HSE06+D3 run on WN16S15F48 in Cm finished: calculated E_gap = 5.6 eV
r²SCANh run on monoclinic Sr₇Mg₁₆CuP₁₆ in Cm, No. 8 finished: calculated E_gap = 0.0 eV
r²SCAN run on orthorhombic AgC₃ON₃ in Pbca, No. 61 finished: magnetic moment = 0.0 μ_B/atom
r²SCAN run on hexagonal YPdIn in P6̄2m, No. 189, (112̄1)-oriented surface finished: DFT-r2SCAN adsorption energy of atomic oxygen = -2.407 eV
r²SCAN run on orthorhombic perovskite ScCrO₃ finished: V/N = 10 Å3/atom
GW (G₀W₀@r²SCAN) run on monoclinic Sr₂Ti₃Ta₄O₁₈ in P2₁/c, No. 14, start: r²SCAN finished: calculated E_gap = 5.0 eV
r²SCAN run on La3BiO6 in R-3 finished: V/N = 18 Å3/atom
r²SCAN run on orthorhombic Sc₄CS₂ in Cmmm, No. 65 finished: V/N = 18 Å3/atom